Calculated properties

1. Cd2MgTe3 in Pm: DFT (r2SCAN) highest zone-centre vibration of the computed cell 258.0 cm⁻¹, energy of mixing from MgTe and CdTe in the R3m structure 1.608 meV/atom
2. BiIr4Hf4Sb3 in P-43m: DFT (PBEsol) volume 20.8 Å³ per atom
3. Ni2Ti2GeSi in R3m: DFT (LDA) hole mass (harmonic mean over directions) 0.962 m_e
4. Rh2LaB2N in I4/mmm: MACE-MPA-0 (machine-learned potential) formation energy -1.02 eV per atom